When TaAl (Cmmm, no. 65) is calculated with PET-OMat-S (machine-learned potential) (remark: doubtful: it relaxed to a cell whose proportions differ from the given one's by over 8%), the bulk modulus is 152 GPa.
When VTaGe₂ (R-3m, no. 166) is calculated with PBE, the density of states within about 0.2 eV of the Fermi level is 1.047 states/eV per atom, the mean Fermi velocity is 2.285 10⁵ m/s, the spin polarisation near the Fermi level is 35.58 % and the largest spin moment on one atom is 0.948 μB.